Calculated properties

r2SCAN predicts that HfIrGa [Pnma] has a dip position in the reflection spectrum of 550 nm and a reflectance R(λ_dip) of 45 %.
r2SCAN gives trigonal Al2Co2Si [P-3m1] a dip position in the reflection spectrum of 440 nm and a reflectance R(λ_dip) of 30 %.
r2SCAN gives hexagonal Bi2MoSc6 [P-62m] a dip position in the reflection spectrum of 550 nm and a reflectance R(λ_dip) of 43 %.
r2SCAN predicts that tetragonal ZnIr4Y5 [P4/mmm] has a dip position in the reflection spectrum of 430 nm and a reflectance R(λ_dip) of 34 %.
r2SCAN predicts that cubic FeMnHf2 [Fm-3m] has a dip position in the reflection spectrum of 600 nm and a reflectance R(λ_dip) of 35 %.
r2SCAN predicts that tetragonal Ru2BaP2 [I4/mmm] has a dip position in the reflection spectrum of 440 nm and a reflectance R(λ_dip) of 38 %.
r2SCAN predicts that rhombohedral AuAg2PdMg4 [R-3m] has a dip position in the reflection spectrum of 570 nm and a reflectance R(λ_dip) of 69 %.
r2SCAN+rVV10 gives orthorhombic SnLaSb2 [C222_1] a dip position in the reflection spectrum of 420 nm and a reflectance R(λ_dip) of 52 %.
r2SCAN gives tetragonal AlYGe2 [I4/mmm] a dip position in the reflection spectrum of 690 nm and a reflectance R(λ_dip) of 47 %.
r2SCAN+rVV10 predicts that Y4RhTe2Se [P2/m] has a dip position in the reflection spectrum of 710 nm and a reflectance R(λ_dip) of 23 %.
r2SCAN predicts that tetragonal Ga4MgLa5 [P4/mmm] has a dip position in the reflection spectrum of 630 nm and a reflectance R(λ_dip) of 59 %.
r2SCAN gives tetragonal Ca2SrGeN [P4/mmm] a dip position in the reflection spectrum of 620 nm and a reflectance R(λ_dip) of 13 %.
r2SCAN gives monoclinic Rh3Sr4C5 [C2/m] a dip position in the reflection spectrum of 700 nm and a reflectance R(λ_dip) of 32 %.
r2SCAN predicts that tetragonal Hf3Si [I4/mmm] has a dip position in the reflection spectrum of 510 nm and a reflectance R(λ_dip) of 48 %.
r2SCAN gives Y8AsP3S4 [R-3m] a dip position in the reflection spectrum of 640 nm and a reflectance R(λ_dip) of 3 %.
r2SCAN+rVV10 predicts that monoclinic SnLa4PTe2 [P2/m] has a dip position in the reflection spectrum of 620 nm and a reflectance R(λ_dip) of 29 %.
r2SCAN+rVV10 gives monoclinic SnNiSe4 [C2/m] a dip position in the reflection spectrum of 460 nm and a reflectance R(λ_dip) of 32 %.
r2SCAN predicts that tetragonal Pd12TiY3 [P4/mmm] has a dip position in the reflection spectrum of 580 nm and a reflectance R(λ_dip) of 49 %.
r2SCAN predicts that hexagonal RhSc6Sb2 [P-62m] has a dip position in the reflection spectrum of 520 nm and a reflectance R(λ_dip) of 35 %.
r2SCAN gives cubic In12RhSc4 [Im-3m] a dip position in the reflection spectrum of 400 nm and a reflectance R(λ_dip) of 55 %.
r2SCAN gives tetragonal Al8Ni4La [I4/mmm] a dip position in the reflection spectrum of 580 nm and a reflectance R(λ_dip) of 49 %.
r2SCAN+rVV10 predicts that monoclinic La4GeAsS2 [P2/m] has a dip position in the reflection spectrum of 610 nm and a reflectance R(λ_dip) of 27 %.
r2SCAN gives cubic Al18Mo2Mg3 [Fd-3m] a dip position in the reflection spectrum of 520 nm and a reflectance R(λ_dip) of 65 %.
r2SCAN predicts that tetragonal Ga2La3Ge3 [I4cm] has a dip position in the reflection spectrum of 630 nm and a reflectance R(λ_dip) of 49 %.
r2SCAN+rVV10 gives trigonal Cm2SiI2 [P-3m1] a dip position in the reflection spectrum of 460 nm and a reflectance R(λ_dip) of 20 %.
r2SCAN gives cubic RuTcTi2 [Fm-3m] a dip position in the reflection spectrum of 460 nm and a reflectance R(λ_dip) of 59 %.
r2SCAN gives hexagonal Ga2Rh3Y [P6/mmm] a dip position in the reflection spectrum of 430 nm and a reflectance R(λ_dip) of 43 %.
r2SCAN predicts that tetragonal BiSn6Ir5 [I4mm] has a dip position in the reflection spectrum of 510 nm and a reflectance R(λ_dip) of 46 %.
r2SCAN predicts that orthorhombic AlBaGe3 [Fmm2] has a dip position in the reflection spectrum of 690 nm and a reflectance R(λ_dip) of 51 %.
r2SCAN gives cubic ZnRuNiNb [F-43m] a dip position in the reflection spectrum of 480 nm and a reflectance R(λ_dip) of 54 %.
r2SCAN gives tetragonal Ir2Mg2SrB [P4/mmm] a dip position in the reflection spectrum of 570 nm and a reflectance R(λ_dip) of 30 %.
r2SCAN gives HoHg2 [P6/mmm] a dip position in the reflection spectrum of 430 nm and a reflectance R(λ_dip) of 45 %.